Computed values

According to hybrid DFT (HSE06), SrPt3O6 (space group Cmmm) has a theoretical electronic band gap of 0.88 eV.